Computed values

Within r²SCAN, CsRhF4 (space group I4/mcm) is found to have a theoretical E_g of 0.87 eV.
Gd2O3 (space group No. 70) was studied in GGA-PBE, where its calculated density equals 6.87 g cm⁻³, its decomposition energy (negative if stable) equals 186 meV per atom and its E_coh per atom equals 6.62 eV/atom. When Gd2O3 (Ia-3) is measured, the density is 7.407 g/cm³ (291 K, pycnometry).
Within r²SCAN, IrPt5O8 (space group No. 115) (remark: the magnetic order is undecided) is found to have a net spin moment of 0.07 μ_B/atom.
VZrF6 (space group No. 148) was studied in r²SCAN+U, where its max. atomic moment equals 2.26 Bohr magnetons, its J_s equals 0.00 T and its E(lowest non-FM order) − E(FM) equals -3 meV per magnetic atom.